amorphous SiO2 with 4.1 OH/nm², band of the torsion of OH bonded to Si (one mode per cell) at the reacting site after the step O-H* + SiH3(NiPr2) → O-SiH3* + HNiPr2, cell covering 1.5 square nanometres by rev-vdW-DF2 (remark: not checked against measurements; one small patch, and a learned potential made the glass; the product may have lower forms; less sure, as it couples to atoms that were held) -> infrared intensity (per cell, field normal to the surface) 16 km/mol
hexagonal La2O3 (space group P-3m1), Cr on La's site, charge 0, spin 3/2, about Cs symmetry, nucleus: La with 7 O at 2.37 to 2.77 Å, 3.89 Å from the atom with the most spin, mean of 2 alike by HSE06 -> net spin on the atom (in its Voronoi cell) 0.003 electrons, net d spin on the atom (in its PAW sphere) 0.002 electrons, net f spin on the atom (in its PAW sphere) 0.001 electrons
NH2/NH-terminated β-Si3N4(0001) (6.0 NH2/nm², 6.0 NH/nm²), etch step (*N)2(*NH)SiBr + HF(g) → (*N)2SiBrF···*NH2 (HF adding across the Si-N back bond (to *NH)), computational cell spanning 1.50 nm² in the surface plane by HSE06-D3(BJ)//r2SCAN+rVV10 with a ωB97M-V cluster correction (remark: r2SCAN+rVV10 missed its lab check on barriers; a higher saddle may lie on the way) -> activation barrier (from the adsorbed state) 1.70 eV
isolated Pd adatom at the A-type step (square microfacet) of Cu(111) by r2SCAN+rVV10 -> energy at the step's foot relative to the terrace -0.880 eV